DFT results

Formula  Symmetry  System  Theory  Result
Sc$_4$BiSb$_2$  I$\bar{4}$2d, No. 122  neutral Sb vacancy, 28 atoms per supercell  HSE  electronic density of states near the Fermi level (within about 0.4 eV) 0.914 states/eV per atom
Ta2V2CN3  P3m1  neutral H interstitial, 32-atom cell  HSE  electronic density of states near the Fermi level (within about 0.4 eV) 0.367 states/eV per atom
Mg$_2$Rh$_5$NiB$_2$  P4/mbm, No. 127  neutral interstitial H, 40 atoms per supercell  GGA-PBEsol  electronic density of states near the Fermi level (within about 0.4 eV) 0.658 states/eV per atom; spin polarisation in the vicinity of the Fermi level -18.12 %; total spin magnetic moment of the cell 3.431 μ_B; highest spin magnetic moment among all atomic sites 0.652 μ_B
Co$_2$PtNiAl$_4$  R$\bar{3}$m, No. 166  -  TM  electronic density of states near the Fermi level (within about 0.4 eV) 0.334 states/eV per atom; spin polarisation in the vicinity of the Fermi level 3.84 %; highest spin magnetic moment among all atomic sites 1.018 μ_B
Cu$_3$AsS$_4$  P$\bar{4}$3m, No. 215  Pd at the Cu position, 16.7% Pd-doped  HISS  electronic density of states near the Fermi level (within about 0.4 eV) 0.156 states/eV per atom
ordered Y$_3$In$_{0.75}$Al$_{0.25}$  P4/mmm, No. 123  Tl at the In position (site 2 of 2), 1 out of 6  GGA-PBEsol  electronic density of states near the Fermi level (within about 0.4 eV) 1.157 states/eV per atom
LaZrAs  P4/nmm  neutral La-on-Zr antisite, 24-atom cell  GGA-PBEsol  electronic density of states near the Fermi level (within about 0.4 eV) 0.915 states/eV per atom
WNbSi2P2  P4mm  -  rVV10  electronic density of states near the Fermi level (within about 0.4 eV) 0.304 states/eV per atom